Calculated properties

[DFT-r2SCAN] amorphous In-Ga-Zn oxide (In:Ga:Zn = 3:1:2), O atom (bonded to 1 In, 1 Ga and 1 Zn; 3.43 Å from the defect) at an O vacancy holding one H (charge -1; as H on metal; the missing O was bonded to 3 In; nearest metals In at 1.5 Å, In at 2.2 Å, Ga at 2.5 Å, In at 2.7 Å and In at 3.5 Å) (remark: not checked against measurements; a learned potential made the glass; it may ionize in a larger cell; metals trap two of the electrons, and in HSE06 such forms are almost never as stable as charge +1; includes a lasting rearrangement of the glass; without the cell's charged background, about 0.2 eV higher per unit of positive charge; with the core hole its sign may differ): initial-state O 1s binding-energy shift (relative to its element's mean in the defect-free film) = 0.03 eV, initial-state O 1s binding-energy shift (relative to the same atom without the defect) = 0.18 eV
[DFT-r2SCAN] amorphous GaZnO_x (Ga/Zn = 1/1), O atom (neighbours Ga at 1.83 Å (which has 4 O), Zn at 1.94 Å (4 O), Zn at 2.02 Å (4 O); 3.4 Å from the defect) at an O vacancy (charge 0; the missing O was bonded to 1 Ga and 3 Zn; nearest metals Ga at 1.6 Å, Zn at 1.8 Å, Zn at 2.5 Å, Zn at 2.7 Å and Ga at 3.6 Å) (remark: not checked against measurements; a learned potential made the glass; with the core hole its sign may differ): initial-state O 1s binding-energy shift (relative to its element's mean in the defect-free film) = -0.95 eV, initial-state O 1s binding-energy shift (relative to the same atom without the defect) = -0.42 eV
[DFT-r2SCAN] amorphous phase of InGaZnO4 (270 K/ps quench), O atom (bonded to 3 In and 1 Ga; 3.11 Å from the defect) at interstitial H (charge -1; as a hydroxyl; nearest metals Ga at 2.4 Å, In at 2.5 Å, Zn at 2.5 Å, In at 2.8 Å and In at 2.8 Å) (remark: not checked against measurements; a learned potential made the glass; metals trap two of the electrons, and in HSE06 such forms are almost never as stable as charge +1; includes a lasting rearrangement of the glass; without the cell's charged background, about 0.2 eV higher per unit of positive charge; with the core hole its sign may differ): initial-state O 1s binding-energy shift (relative to its element's mean in the defect-free film) = -0.03 eV, initial-state O 1s binding-energy shift (relative to the same atom without the defect) = -0.10 eV
[DFT-r2SCAN] amorphous InGaO_x (In/Ga = 3/1), O atom (bonded to 4 In; 3.21 Å from the defect) at an O vacancy holding one H (charge -1; as H on metal; the missing O was bonded to 2 In and 2 Ga; nearest metals Ga at 2.0 Å, In at 2.2 Å, In at 2.4 Å, Ga at 2.5 Å and Ga at 3.3 Å) (remark: not checked against measurements; a learned potential made the glass; it may ionize in a larger cell; metals trap two of the electrons, and in HSE06 such forms are almost never as stable as charge +1; includes a lasting rearrangement of the glass; without the cell's charged background, about 0.2 eV higher per unit of positive charge; with the core hole its sign may differ): initial-state O 1s binding-energy shift (relative to its element's mean in the defect-free film) = 0.04 eV, initial-state O 1s binding-energy shift (relative to the same atom without the defect) = 0.02 eV
[DFT-r2SCAN] amorphous oxide with a metal composition of In:Ga:Zn = 1:3:2, O atom (neighbours Ga at 1.81 Å (which has 4 O), Zn at 1.98 Å (4 O), Ga at 2.04 Å (5 O); 2.53 Å from the defect) at interstitial H (charge -1; as H on metal; nearest metals Zn at 1.7 Å, Zn at 1.7 Å, Zn at 2.4 Å, Zn at 3.1 Å and In at 3.1 Å) (remark: not checked against measurements; a learned potential made the glass; usually not the lowest form at this charge; without the cell's charged background, about 0.2 eV higher per unit of positive charge; with the core hole its sign may differ): initial-state O 1s binding-energy shift (relative to its element's mean in the defect-free film) = -0.06 eV, initial-state O 1s binding-energy shift (relative to the same atom without the defect) = -0.34 eV
[DFT-r2SCAN] amorphous oxide with a metal composition of In:Ga:Zn = 1:3:6, O atom (bonded to 2 Ga and 2 Zn; 3.30 Å from the defect) at interstitial H (charge +1; as a hydroxyl; nearest metals Zn at 2.4 Å, Ga at 2.5 Å, Zn at 2.6 Å, Zn at 2.8 Å and Zn at 2.9 Å) (remark: not checked against measurements; a learned potential made the glass; without the cell's charged background, about 0.2 eV higher per unit of positive charge; with the core hole its sign may differ): initial-state O 1s binding-energy shift (relative to its element's mean in the defect-free film) = 0.88 eV, initial-state O 1s binding-energy shift (relative to the same atom without the defect) = 0.43 eV
[DFT-r2SCAN] amorphous oxide with a metal composition of In:Ga:Zn = 4:1:1, O atom (bonded to 3 In and 1 Zn; 3.22 Å from the defect) at interstitial H (charge +1; as a hydroxyl; nearest metals Ga at 2.4 Å, In at 2.7 Å, In at 2.7 Å, Ga at 2.9 Å and Ga at 3.1 Å) (remark: not checked against measurements; a learned potential made the glass; without the cell's charged background, about 0.2 eV higher per unit of positive charge; with the core hole its sign may differ): initial-state O 1s binding-energy shift (relative to its element's mean in the defect-free film) = 0.40 eV, initial-state O 1s binding-energy shift (relative to the same atom without the defect) = 0.29 eV
[DFT-r2SCAN] amorphous oxide with a metal composition of In:Ga:Zn = 2:1:3, O atom (bonded to 1 In and 3 Zn; 3.35 Å from the defect) at interstitial H (charge +1; as a hydroxyl; nearest metals In at 2.3 Å, Zn at 2.5 Å, In at 2.6 Å, Zn at 3.0 Å and In at 3.1 Å) (remark: not checked against measurements; a learned potential made the glass; without the cell's charged background, about 0.2 eV higher per unit of positive charge; with the core hole its sign may differ): initial-state O 1s binding-energy shift (relative to its element's mean in the defect-free film) = -0.28 eV, initial-state O 1s binding-energy shift (relative to the same atom without the defect) = 0.12 eV
[DFT-r2SCAN] amorphous In-Ga oxide (In:Ga = 1:5), O atom (bonded to 3 Ga; 2.90 Å from the defect) at an O vacancy (charge +2; the missing O was bonded to 1 In and 2 Ga; nearest metals Ga at 2.0 Å, In at 2.4 Å, Ga at 2.5 Å, Ga at 3.4 Å and Ga at 3.7 Å) (remark: not checked against measurements; a learned potential made the glass; the structure isn't a minimum in HSE06; includes a lasting rearrangement of the glass; without the cell's charged background, about 0.2 eV higher per unit of positive charge; with the core hole its sign may differ): initial-state O 1s binding-energy shift (relative to its element's mean in the defect-free film) = -0.01 eV, initial-state O 1s binding-energy shift (relative to the same atom without the defect) = 0.23 eV
[DFT-r2SCAN] amorphous GaZnO_x (Ga/Zn = 1/5), O atom (bonded to 1 Ga and 2 Zn; 3.79 Å from the defect) at interstitial H (charge -1; as H on metal; nearest metals Zn at 1.6 Å, Zn at 1.8 Å, Zn at 1.9 Å, Zn at 3.3 Å and Zn at 3.4 Å) (remark: not checked against measurements; a learned potential made the glass; usually not the lowest form at this charge; without the cell's charged background, about 0.2 eV higher per unit of positive charge; with the core hole its sign may differ): initial-state O 1s binding-energy shift (relative to its element's mean in the defect-free film) = -0.24 eV, initial-state O 1s binding-energy shift (relative to the same atom without the defect) = 0.12 eV
[DFT-r2SCAN] amorphous oxide with a metal composition of In:Ga:Zn = 2:1:2, O atom (of a hydroxyl; neighbours Ga at 1.88 Å (which has 4 O), Zn at 2.03 Å (4 O), Zn at 2.14 Å (6 O); H at 1.020 Å; 1.02 Å from the defect) at interstitial H (charge +1; as a hydroxyl; nearest metals Ga at 2.3 Å, Ga at 2.3 Å, Zn at 2.7 Å, In at 2.8 Å and Zn at 3.0 Å) (remark: not checked against measurements; a learned potential made the glass; without the cell's charged background, about 0.2 eV higher per unit of positive charge; with the core hole its sign may differ): initial-state O 1s binding-energy shift (relative to its element's mean in the defect-free film) = 0.89 eV, initial-state O 1s binding-energy shift (relative to the same atom without the defect) = 0.45 eV
[DFT-r2SCAN] amorphous oxide with a metal composition of In:Ga:Zn = 5:1:6, O atom (neighbours In at 2.12 Å (which has 4 O), In at 2.19 Å (5 O), In at 2.26 Å (4 O), In at 2.46 Å (5 O); 2.33 Å from the defect) at an O vacancy (charge 0; the missing O was bonded to 4 In; nearest metals In at 1.5 Å, In at 2.1 Å, In at 2.2 Å, In at 2.6 Å and Zn at 3.7 Å) (remark: not checked against measurements; a learned potential made the glass; with the core hole its sign may differ): initial-state O 1s binding-energy shift (relative to its element's mean in the defect-free film) = 0.73 eV, initial-state O 1s binding-energy shift (relative to the same atom without the defect) = 0.70 eV